DFT results

RPBE-D3//r2SCAN+rVV10 gives ZrCp(NMe2)3 adsorbed on a free monolayer of MoS2 (coverage 0.72 per nm², intact) (remark: not checked against measurements) an adsorption energy (negative if bound) of -0.85 eV.